DFT results

At the optB88-vdW on rev-vdW-DF2 geometries level, an ordered monolayer of the carboxylic acid C12H24O2 (R-COOH → RCOO* + H*, R = undecyl, H* on a surface anion) on bare monoclinic WO3(001) (3.69 molecules per nm², 2 per cell) (remark: this kind of calculation missed its lab check; such changes were mostly too negative; protons moved, so the layer isn't quite the equation's product) shows a ΔWF upon coating (vacuum-level offset, band bending not included) of -1.98 eV.
According to r2SCAN+rVV10 on rev-vdW-DF2 geometries, an ordered monolayer of the sulfonic acid C4H10O3S (R-SO3H → RSO3* + H*, R = butyl, H* on a surface anion) on pristine α-Al2O3(0001) (3.41 molecules/nm², 2 per cell) (remark: this kind of calculation missed its lab check; such changes were mostly too negative) has a ΔWF upon coating (vacuum-level offset, band bending not included) of 0.04 eV.
According to r2SCAN+rVV10 on rev-vdW-DF2 geometries, an ordered monolayer of the phosphonic acid C18H39O3P (R-PO(OH)2 → RPO3H* + H*, R = octadecyl, H* on a surface anion) on bare monoclinic HfO2(-111) substrate (4.58 molecules/nm², 2 per cell) (remark: this kind of calculation missed its lab check; such changes were mostly too negative; a proton has passed between the heads, so the equation gives their average form) has a ΔWF upon coating (vacuum-level offset, band bending not included) of -1.24 eV.
At the r2SCAN+rVV10 on rev-vdW-DF2 geometries level, an ordered monolayer of the thiol C18H38S (R-SH → RS* + ½ H2, R = octadecyl) on clean Cu(111) single-crystal surface (3.64 molecules/nm², 1 per cell) (remark: this kind of calculation missed its lab check; without the metal adatoms that real thiolates bind; such changes were mostly too negative) shows a work function shift relative to the uncoated surface of -1.05 eV.
At the BEEF-vdW on rev-vdW-DF2 geometries level, an ordered monolayer of the carboxylic acid C13H23F3O2 (R-COOH → RCOO* + ½ H2, R = 12,12,12-trifluorododecyl) on clean Ru(0001) single-crystal surface (3.17 molecules/nm², 1 per cell) (remark: this kind of calculation missed its lab check; such changes were mostly too negative) shows a work function shift relative to the uncoated surface of -0.05 eV.
According to r2SCAN+rVV10 on rev-vdW-DF2 geometries, an ordered monolayer of the silanetriol C4H12O3Si (O-H* + R-Si(OH)3 → O-Si(OH)2R* + H2O, R = butyl) on β-Si3N4(0001) with 6.0 OH and 6.0 NH per nm² (2 molecules per nm², 1 per cell) (remark: this kind of calculation missed its lab check; such changes were mostly too negative; the silanes aren't cross-linked) has a ΔWF upon coating (vacuum-level offset, band bending not included) of -0.35 eV.
At the r2SCAN+rVV10 on rev-vdW-DF2 geometries level, an ordered monolayer of the carboxylic acid C5H10O2 (R-COOH → RCOO* + H*, R = butyl, H* on a surface anion) on bare monoclinic ZrO2(-111) substrate (4.51 molecules/nm², 2 per cell) (remark: this kind of calculation missed its lab check; such changes were mostly too negative) shows a ΔWF upon coating (vacuum-level offset, band bending not included) of -0.92 eV.
At the BEEF-vdW on rev-vdW-DF2 geometries level, an ordered monolayer of the silanetriol C11H26O4Si (O-H* + R-Si(OH)3 → O-Si(OH)2R* + H2O, R = 11-hydroxyundecyl) on hydroxylated α-quartz SiO2(0001) (9.7 geminal silanols/nm²) (4.87 molecules/nm², 1 per cell) (remark: this kind of calculation missed its lab check; such changes were mostly too negative; the silanes aren't cross-linked; includes a rearrangement of the surface) shows a ΔWF upon coating (vacuum-level offset, band bending not included) of -0.90 eV.
At the r2SCAN+rVV10 on rev-vdW-DF2 geometries level, an ordered monolayer of the phosphonic acid C10H6F17O3P (R-PO(OH)2 → RPO3H* + ½ H2, R = 1H,1H,2H,2H-perfluorodecyl) on bare Ag(111) (2.32 molecules per nm², 1 per cell) (remark: this kind of calculation missed its lab check; such changes were mostly too negative) shows a work function shift relative to the uncoated surface of 0.82 eV.
At the r2SCAN+rVV10 on rev-vdW-DF2 geometries level, an ordered monolayer of the thiol C12H26S (R-SH → RS* + ½ H2, R = dodecyl) on bare Ta(110) (3.72 molecules per nm², 2 per cell) (remark: this kind of calculation missed its lab check; such changes were mostly too negative) shows a work function shift relative to the uncoated surface of -2.27 eV.
At the rev-vdW-DF2 level, an ordered monolayer of the carboxylic acid C12H24O3 (R-COOH → RCOO* + ½ H2, R = 11-hydroxyundecyl) on clean W(110) single-crystal surface (4.04 molecules/nm², 2 per cell) (remark: this kind of calculation missed its lab check; such changes were mostly too negative) shows a work function shift relative to the uncoated surface of -2.37 eV.
At the rev-vdW-DF2 level, an ordered monolayer of the thiol C6H6S (R-SH → RS* + ½ H2, R = phenyl) on clean Pt(111) single-crystal surface (5 molecules/nm², 2 per cell) (remark: this kind of calculation missed its lab check; such changes were mostly too negative) shows a work function shift relative to the uncoated surface of -2.47 eV.